{"formula": "NiSi2", "sg": "Fm-3m, No. 225", "case": "paired Ni and Si vacancies", "xc": "RPBE", "remark": "not checked against measurements; which defect holds an off-stoichiometry is unsure", "E_bind (Si vacancy and Ni vacancy, energy cost of separating the pair) [eV]": 0.09}